Calculated properties

formula & symmetry & case & theory & remark & result \\
\hline
MnPtFe$_{10}$ & #1 & - & r²SCAN & - & density of states N(E) averaged over approximately E$_{F}$ ± 0.4 eV 0.922 states/eV per atom; spin polarisation in the vicinity of the Fermi level -61.20 %; largest atomic spin magnetic moment 3.115 μB \\
CaMnIn$_{4}$S$_{8}$ & #160 & $\mathrm{Ti_{In}}$ (4-fold site), substituted fraction x = 1/8 & PBEsol & not the ground state & density of states N(E) averaged over approximately E$_{F}$ ± 0.4 eV 0.227 states/eV per atom; spin polarisation in the vicinity of the Fermi level 36.58 %; net μ$_{spin}$ per cell 10.69 μB; largest atomic spin magnetic moment 4.202 μB \\
FeCo$_{5}$Pt$_{6}$ & #123 & $\mathrm{Mn_{Co}}$ (site 2 of 3), with 20% manganese & HISS & doubtful: the cell isn't fully relaxed & density of states N(E) averaged over approximately E$_{F}$ ± 0.4 eV 0.321 states/eV per atom; spin polarisation in the vicinity of the Fermi level -48.34 %; net μ$_{spin}$ per cell 19.14 μB; largest atomic spin magnetic moment 4.430 μB \\
Ta$_{2}$MoAlN$_{2}$ & #129 & $\mathrm{Ga_{Al}}$, substituted fraction x = 1/8 & HSE06 & - & density of states N(E) averaged over approximately E$_{F}$ ± 0.4 eV 0.230 states/eV per atom \\
Sr$_{5}$Ag$_{3}$ & #69 & - & r²SCAN+SOC & - & density of states N(E) averaged over approximately E$_{F}$ ± 0.4 eV 0.676 states/eV per atom \\
Hf$_{3}$Zr$_{3}$NiSb$_{2}$ & #157 & $\mathrm{Ni_{Hf}}^{0}$, 27-atom host supercell & r²SCAN & - & density of states N(E) averaged over approximately E$_{F}$ ± 0.4 eV 0.651 states/eV per atom \\
ZrTa$_{3}$C$_{4}$ & #47 & $\mathrm{Sc_{Zr}}$, substituted fraction x = 1/4 & PBEsol & - & density of states N(E) averaged over approximately E$_{F}$ ± 0.4 eV 0.307 states/eV per atom \\
Ba$_{2}$Zn$_{4}$Ga$_{3}$Si & #115 & $\mathrm{v_{Zn}}^{0}$ (site 3 of 3), 30-atom host supercell & r²SCAN & - & density of states N(E) averaged over approximately E$_{F}$ ± 0.4 eV 0.441 states/eV per atom \\